Crystal  Symmetry  Case  Functional  Remark  Result
MnSc$_{6}$As$_{2}$  -  (10-10) film, ~12 Å thick, indexed on the ordered crystal's axes  PBEsol+DMFT  -  largest lasting moment of a d shell in the paramagnet 0.266 μB; largest instantaneous moment of a d shell 2.059 μB; mass enhancement of the quasiparticles 1.044
SnCaBa  #62  (001) slab, t$_{film}$ = 14.3 Å  HSE06  -  mean distance to the nearest neighbour 3.313 Å; distance between the film's outermost nuclei 13.25 Å; shortest distance between two atoms 3.166 Å
GaAg$_{2}$Ca$_{4}$  #166  -  r2SCAN+D3(BJ)  -  density of states within about 0.2 eV of the Fermi level 0.521 states/eV per atom
Sn$_{2}$Ga$_{3}$PtCa$_{3}$  #189  (10$\bar{1}$0) slab, t$_{film}$ = 18.7 Å  r2SCAN  -  density of states within about 0.2 eV of the Fermi level 0.443 states/eV per atom
Y3PdIn2Al3  P31m  neutral H interstitial, 27-atom cell, from the pure elements  r2SCAN  -  formation energy 0.04 eV
ZrTeS$_{4}$  -  Nb substitutional on Te (Nb$_{Te}$) in a sheet, substitution level 1/6  HSEsol  doubtful  electron affinity 4.97 eV
CuGdO$_{2}$  #194  Zr substitutional on Gd (Zr$_{Gd}$), substitution level 1/8  PBEsol  doubtful  net spin moment of the cell 48.11 μB; largest spin moment on one atom 6.821 μB
Pd$_{3}$Ca$_{2}$Sb$_{4}$  #139  neutral Pd self-interstitial (Pd$_{i}$), 36 atoms per supercell  rev-vdW-DF2  -  density of states within about 0.4 eV of the Fermi level 0.396 states/eV per atom
InV$_{2}$  #139  -  r2SCAN  -  density of states within about 0.2 eV of the Fermi level 0.632 states/eV per atom; mean Fermi velocity 3.819 10⁵ m/s
InZnAuBa  #160  (11$\bar{2}$0) slab, t$_{film}$ = 4.5 Å  PBEsol  -  surface energy 0.69 J/m2
Ta$_{2}$BP  #194  (11$\bar{2}$0) slab, t$_{film}$ = 8.3 Å  r2SCAN  -  work function 4.26 eV
Al$_{2}$Zn$_{2}$Au$_{5}$  #12  (010) slab, t$_{film}$ = 8.7 Å  PBEsol  -  surface energy 0.93 J/m2
AuCsTe  -  (001) film, about 14 Å thick, with potassium in place of the outermost cesium  PBEsol  -  mean distance to the nearest neighbour 2.946 Å; height between the outermost atoms 11.60 Å; distance from a replaced site to the nearest atom of the rest of the film 3.518 Å
CrW$_{4}$NbTiTa  #8  -  HSE06  -  calculated band gap 0.00 eV
gamma-InSe  R3m  Re substituting for In (site 2 of 2), 1 in 14  LDA  -  calculated gap between filled and empty levels 0.083 eV
layered MoLiO$_{2}$  #166  (10$\bar{1}$0) slab, t$_{film}$ = 6.4 Å  vdW-DF  doubtful: it includes the strain energy of another functional's geometry  surface energy 1.87 J/m2